Simulation summary

CaSnN2 (Pmmn) | PET-OMat-S (machine-learned potential) | wavenumber of the lowest-lying optical phonon at the Brillouin zone centre (negative if imaginary): 46.27 cm-1